Calculated properties

Ni2AgAsO6 in #146 by r2SCAN → largest local magnetic moment (spin contribution) 1.628 Bohr magnetons
M-yttrium orthotantalate, hydrogen dopant on an oxygen site (HO) (3-fold site), substitution level 1/16 by rev-vdW-DF2 (remark: doubtful: differences from other cells or methods may come from unequal k-meshes, smearings or other settings) → largest local magnetic moment (spin contribution) 0.565 Bohr magnetons